DFT results

According to HSE06 hybrid DFT, the O2 interstitial in melt-quenched amorphous InGaZnO4 (quench rate: 270 K/ps) (site beside a cavity, triplet O2 when q = 0, no metal–O bond at either end) (remark: a learned potential made the glass; not checked against measurements, and a related check on crystals missed; one site in one model) has an effective Hubbard correlation energy U of the defect of 0.71 eV.

At the HISS level, near-interfacial V_O in a stack of nitrided SiO2 on the polar basal planes of 4H-SiC (SiO2/Si-face 4H-SiC(0001) after nitridation, within the amorphous SiO2 layer 3.0 Å from interface 1, bonded neighbors of the site: 2 Si) (remark: one site in one model; a lower state of another sort isn't counted; the same calculation in HSE06 missed its lab check) shows an effective correlation energy U_eff at charge state +1 of -0.65 eV.